Calculated properties

With DFT-PBEsol, we obtain for the band of the symmetric N-C stretch of CH3 bonded to N (3 modes per cell) at the reacting site after the step La-O-H* + Hf(NMe2)4 → La-O-Hf(NMe2)3* + HNMe2 (earlier: LaCp3 binds at O-H and loses Cp as CpH, then H2O replaces the grafted group's Cp with OH, releasing CpH (twice)) on low-cristobalite SiO2(101) (single-silanol coverage: 4.9 nm⁻²) (1.6 nm² per periodic cell) (remark: not checked against measurements; another conformer than in r2SCAN+rVV10; other bonds also changed, which the equation doesn't show; the product may have lower forms; rough, from few k-points) an in-plane IR intensity per cell (x + y) of 410 km/mol.